Computed values

Compound & Symmetry & System & Theory & Remark & Result \\
\hline
Ti₂MnIr₂CoAl₂ & #115 & - & DFT (r2SCAN) & doubtful & density of electronic states g(E) within roughly 0.4 eV on either side of the Fermi level 0.355 states/eV per atom; highest spin moment of any atom 1.501 Bohr magnetons \\
Lu2NiGa & P4/mmm & - & DFT-LDA & - & density of electronic states g(E) within roughly 0.4 eV on either side of the Fermi level 0.557 states/eV per atom \\
TaNbC (tantalum niobium carbide) & #156 & neutral tantalum vacancy (V_Ta), calculated in a cell of 27 atoms & hybrid DFT (HSE06) & - & density of electronic states g(E) within roughly 0.4 eV on either side of the Fermi level 0.290 states/eV per atom \\
Ca-Ir-Ga compound CaIrGa₃ & #107 & - & DFT (PBEsol) & - & density of electronic states g(E) within roughly 0.4 eV on either side of the Fermi level 0.463 states/eV per atom \\
Ta-Ru-Cu compound TaRuCu₄ & #216 & - & DFT (r2SCAN) & - & density of electronic states g(E) within roughly 0.4 eV on either side of the Fermi level 0.587 states/eV per atom \\
BaSrCuO3 & C2/c & - & TM & - & density of electronic states g(E) within roughly 0.4 eV on either side of the Fermi level 0.136 states/eV per atom \\
Zr-Au-Zn compound ZrAuZn₂ & #216 & neutral zinc vacancy (V_Zn) (next to 4 Zn and 4 Zr), calculated in a cell of 32 atoms & DFT (r2SCAN) & - & density of electronic states g(E) within roughly 0.4 eV on either side of the Fermi level 0.284 states/eV per atom \\
WRuIr2O8 & Cmm2 & - & rSCAN & - & density of electronic states g(E) within roughly 0.4 eV on either side of the Fermi level 0.450 states/eV per atom \\
Ru-Co-Ni-Al compound Ru₂CoNi₃Al₆ & #156 & neutral aluminum-on-nickel antisite defect (Al_Ni) (site 1 of 3), calculated in a cell of 36 atoms & DFT (PBEsol) & - & density of electronic states g(E) within roughly 0.4 eV on either side of the Fermi level 0.415 states/eV per atom \\
Au4GeBi2 & P21/m & neutral Au-on-Bi antisite (next to 6 Au and 1 Ge), 28-atom cell & HISS & - & density of electronic states g(E) within roughly 0.4 eV on either side of the Fermi level 0.326 states/eV per atom \\
CGeSi₃ & #44 & - & LAK & - & density of electronic states g(E) within roughly 0.4 eV on either side of the Fermi level 0.045 states/eV per atom \\
Pt5SnSb & P4/mmm & neutral Sb vacancy, 28-atom cell & hybrid DFT (HSE06) & - & density of electronic states g(E) within roughly 0.4 eV on either side of the Fermi level 0.261 states/eV per atom \\
α-WP₂ & - & chlorine incorporated on the phosphorus sublattice (Cl_P) (8-fold site), doped with 12.5% chlorine & rev-vdW-DF2 & - & density of electronic states g(E) within roughly 0.4 eV on either side of the Fermi level 0.357 states/eV per atom \\
SnGeIn₄Se₈ & #160 & neutral tin-on-indium antisite defect (Sn_In) (6-fold site), calculated in a cell of 28 atoms & hybrid DFT (HSE06) & - & density of electronic states g(E) within roughly 0.4 eV on either side of the Fermi level 0.172 states/eV per atom \\
HfTi₃Ge₂Si₆ & #5 & neutral germanium vacancy (V_Ge) (10-fold site), calculated in a cell of 36 atoms & N12 & - & density of electronic states g(E) within roughly 0.4 eV on either side of the Fermi level 0.457 states/eV per atom \\
Sc-Ni-Ga compound ScNi₄Ga & #216 & manganese incorporated on the nickel sublattice (Mn_Ni), 1 out of 16 & LDA+SOC & - & density of electronic states g(E) within roughly 0.4 eV on either side of the Fermi level 0.771 states/eV per atom; cell spin magnetic moment 3.032 Bohr magnetons; highest spin moment of any atom 2.430 Bohr magnetons; magnitude of the largest atomic orbital magnetic moment 0.021 Bohr magnetons \\
Nb-Ru-Co compound NbRuCo₄ & #216 & aluminum incorporated on the cobalt sublattice (Al_Co), 1 out of 16 & DFT (PBEsol) & - & density of electronic states g(E) within roughly 0.4 eV on either side of the Fermi level 1.296 states/eV per atom; DOS spin polarization near E_F -34.72 %; cell spin magnetic moment 20.14 Bohr magnetons; highest spin moment of any atom 1.381 Bohr magnetons \\
Sc-Zr-In compound ScZr₉In₂ & #123 & neutral zirconium vacancy (V_Zr) (site 3 of 4), calculated in a cell of 24 atoms & AM05 & - & density of electronic states g(E) within roughly 0.4 eV on either side of the Fermi level 1.154 states/eV per atom \\
Ti2Rh & I4/mmm & Ca substituting for Rh, 11.1% Ca & r²SCAN+D3(BJ) & - & density of electronic states g(E) within roughly 0.4 eV on either side of the Fermi level 0.712 states/eV per atom \\
CdBiSb (cadmium bismuth antimonide) & #1 & neutral cadmium vacancy (V_Cd) (site 2 of 2), calculated in a cell of 36 atoms & hybrid DFT (HSE06) & - & density of electronic states g(E) within roughly 0.4 eV on either side of the Fermi level 0.319 states/eV per atom \\
CoPd8 & I4/mmm & neutral B interstitial, 27-atom cell & r²SCAN+rVV10 & - & density of electronic states g(E) within roughly 0.4 eV on either side of the Fermi level 0.943 states/eV per atom; highest spin moment of any atom 2.373 Bohr magnetons \\
Fe-Pt compound Fe₈Pt & #139 & neutral platinum-on-iron antisite defect (Pt_Fe) (next to 13 Fe and 1 Pt), calculated in a cell of 27 atoms & optPBE-vdW & - & density of electronic states g(E) within roughly 0.4 eV on either side of the Fermi level 0.851 states/eV per atom; DOS spin polarization near E_F -18.69 %; cell spin magnetic moment 61.58 Bohr magnetons; highest spin moment of any atom 2.610 Bohr magnetons \\
Ta-Rh-Ni compound TaRhNi₂ & #38 & - & AM05 & - & density of electronic states g(E) within roughly 0.4 eV on either side of the Fermi level 0.488 states/eV per atom \\
AgZnBi & C2/m & neutral Bi-on-Ag antisite, 24-atom cell & hybrid DFT (HSE06) & - & density of electronic states g(E) within roughly 0.4 eV on either side of the Fermi level 0.270 states/eV per atom \\